Computed values

When a neutral Sn-on-Se antisite (next to 3 Ca, 1 Mn and 2 Sn) in Ca2MnSnSe4 (P2/m) (32-atom cell, from the pure elements) is calculated with PBEsol, the defect formation energy is 3.2 eV.

When neutral gallium on the copper site in monoclinic Y-Cu-Ga compound YCu₄Ga₈ (C2/m, no. 12) (26-atom supercell, referenced to the pure elements) is calculated with BEEF-vdW (remark: doubtful: it includes the strain energy of another functional's geometry), the defect formation energy is 1.2 eV.

We ran HSE06 on a neutral silicon vacancy in tetragonal yttrium silicide Y₃Si₂ (P4/mbm, no. 127) (Y-rich environment, 30 atoms per supercell) (remark: doubtful: it includes the strain energy of another functional's geometry) and found that its defect formation energy is 0.6 eV.

We ran HSE06 on a neutral palladium vacancy in rhombohedral Sc-Pd-Ag-In compound Sc₄Pd₂AgIn (R-3m, no. 166) (32-atom supercell, referenced to the pure elements) (remark: doubtful: it includes the strain energy of another functional's geometry) and found that its defect formation energy is 2.9 eV.

We ran LDA on a neutral gallium vacancy (5-fold site) in tetragonal strontium silver gallium germanide Sr₂AgGa₃Ge₄ (P-4m2, no. 115) (30-atom supercell, referenced to the pure elements) (remark: doubtful: it includes the strain energy of another functional's geometry) and found that its defect formation energy is 0.8 eV.

When a neutral O interstitial in Pt5S5Se4Te (P3m1) (45-atom cell, from the pure elements) is calculated with rVV10, the defect formation energy is -1.0 eV.

We ran SevenNet-0 (machine-learned potential) on a neutral helium interstitial in tetragonal palladium platinum germanide PdPtGe (P4/nmm, no. 129) (24-atom supercell, referenced to the pure elements) and found that its defect formation energy is -0.2 eV.

When a neutral zinc vacancy in cubic Zr-Cu-Zn compound ZrCu₄Zn (F-43m, no. 216) (24-atom supercell, referenced to the pure elements) is calculated with r²SCAN-L (remark: doubtful: it includes the strain energy of another functional's geometry), the defect formation energy is 1.8 eV.

When a neutral rhodium vacancy (5-fold site) in tetragonal magnesium lanthanum rhodium germanide MgLa₂Rh₃Ge₄ (P-4m2, no. 115) (30-atom supercell, referenced to the pure elements) is calculated with optB88-vdW (remark: doubtful: it includes the strain energy of another functional's geometry), the defect formation energy is 1.2 eV.

When neutral interstitial fluorine in tetragonal rubidium potassium palladium fluoride Rb₂KPdF₆ (I4/m, no. 87) (30-atom supercell, referenced to the pure elements) is calculated with PBEsol, the defect formation energy is -1.3 eV.

When neutral selenium on the tellurium site (site 7 of 7) in rhombohedral V₃WSeTe₇ (R3m, no. 160) (36-atom supercell, referenced to the pure elements) is calculated with SOGGA (remark: doubtful: it includes the strain energy of another functional's geometry), the defect formation energy is -0.5 eV.

We ran r²SCAN+D4 on neutral interstitial phosphorus in triclinic Cu₂MgP₂O₈ (P1, no. 1) (26-atom supercell, referenced to the pure elements) (remark: doubtful: it includes the strain energy of another functional's geometry) and found that its defect formation energy is 2.7 eV.

We ran HSE06 on neutral lead on the tellurium site (next to 3 Pb and 3 Sn) in rhombohedral lead cadmium tin telluride Pb₂CdSnTe₄ (R3m, no. 160) (32-atom supercell, referenced to the pure elements) (remark: doubtful: it includes the strain energy of another functional's geometry) and found that its defect formation energy is 2.1 eV.

When a neutral scandium vacancy (next to 8 In and 4 Sc) in tetragonal Sc-In-Al compound Sc₃In₂Al (P4/mmm, no. 123) (24-atom supercell, referenced to the pure elements) is calculated with PBEsol, the defect formation energy is 1.4 eV.

When a neutral F vacancy (site 1 of 2) in CsRb2BiF6 (R3) (40-atom cell, from the pure elements) is calculated with r²SCAN (remark: doubtful: it includes the strain energy of another functional's geometry), the defect formation energy is 5.3 eV.

When a neutral tantalum vacancy in hexagonal ordered Ta₀.₅Nb₀.₅Co₂ (P-6m2, no. 187) (36-atom supercell, referenced to the pure elements) is calculated with r²SCAN, the defect formation energy is 2.3 eV.